- AuInNiSn (P3m1): HSE lowest optical phonon at the zone centre (negative if imaginary) 98.66 cm⁻¹
- NaLiNb2O4 (P-3m1), 1 + 1 superlattice: r²SCAN volume 10.2 Å³ per atom
- Li2PPb2Sb (R3m): GGA-PBEsol volume 26.5 Å³ per atom
- LaLiSTe (R-3m), +0.75% biaxial strain in the (10-10) plane: r2SCAN+SOC energy relative to the unstrained cell 0.645 meV/atom, mean in-plane stress, positive in tension 0.490 GPa
- HgPb2S4Sn (Pmm2): GGA-PBEsol density of states within about 0.2 eV of the Fermi level 0.138 states/eV per atom
- In2Al2AsBi3 (P-4m2): LDA shear modulus (Hill average) 19.76 GPa, Young's modulus (Hill average) 52.11 GPa, elastic constant C11 75.64 GPa, elastic constant C12 31.93 GPa, elastic constant C13 38.00 GPa, elastic constant C33 63.88 GPa
- As2Ba2Be (Cmc2_1): GGA-PBEsol volume 29.4 Å³ per atom
- K2CdGeSe4 (I-4): r²SCAN energy of formation -0.94 eV per atom